DFT results

Formula; Space group; System; Functional; Remark; Result
trigonal manganese vanadium selenide MnV₃Se₈; No. 164; -; hybrid DFT (HSE06); -; "mean density of states in a window of roughly ±0.4 eV centred on E_F 0.286 states/eV per atom; electron spin polarization in an energy window around E_F 56.53 %; largest local magnetic moment (spin contribution) 3.614 Bohr magnetons"
HgMoO4; C2/c; -; hybrid DFT (HSE06); -; E_form -1.41 eV per atom
tetragonal intermetallic Ta₂W₂Mo; No. 107; -; DFT (LDA); -; volume per atom 16.0 A^3/atom
SrPtCu4; P-6m2; -; PET-OMAD-S (machine-learned potential); -; volume per atom 15.9 A^3/atom
hexagonal intermetallic ZrNiAl; No. 194; -; r2SCAN+rVV10; -; calculated VBM–CBM gap 0.00 eV
Rb2LiAsF6; Fm-3m; -; hybrid DFT (HSE06); -; calculated E_g^dir 6.301 eV
Ge2SeTe; R3m; +3% uniaxial strain along [1-100]; DFT (LDA); without LO-TO splitting; highest Γ-point phonon frequency 208 cm^-1
hexagonal magnesium platinum gallium germanide Mg₃PtGa₃Ge₂; No. 189; -; DFT (r2SCAN); -; E_form -0.39 eV per atom
monoclinic magnesium zinc oxide Mg₂ZnO₃; No. 12; -; DFT (r2SCAN); -; volume per atom 9.4 A^3/atom
tetragonal intermetallic Mg₂ScAu; No. 99; -; DFT (PBEsol); -; "resistivity–mean free path product in the basal plane 14.35 10⁻¹⁶ Ω m²; c-axis resistivity–mean free path product 13.08 10⁻¹⁶ Ω m²; polycrystalline Poisson's ratio ν (Hill average) 0.288; polycrystalline longitudinal sound velocity 4.057 km s⁻¹; aggregate shear-wave velocity V_S 2.213 km s⁻¹; θ_D from the mean sound velocity 270.1 K"
monoclinic SrZn₂Cl₅F; No. 8; -; SevenNet-0+D3(BJ) (machine-learned potential); -; volume per atom 26.4 A^3/atom
rhombohedral ordered GeS₀.₂Se₀.₆Te₀.₂; No. 160; -; DFT (LDA); -; volume per atom 21.8 A^3/atom